Task: estimate the r2SCAN result for orthorhombic GaRhY in Pnma, orthorhombic.
Answer: crystallographic density D_x 7.69 g/cm^3, cohesive energy 5.08 eV atom⁻¹ and DOS at the Fermi level 0.57 per eV per atom